crystal, case, method, N↑ − N↓ summed over all Al atoms [electrons], N↑ − N↓ summed over all Fe atoms [electrons], N↑ − N↓ summed over all O atoms [electrons]
sapphire (Al2O3), "Al-site Fe (FeAl), Q = +1, S = 1, ~C1", PBEsol on HSE06 geometries, 0.03, 1.73, 0.25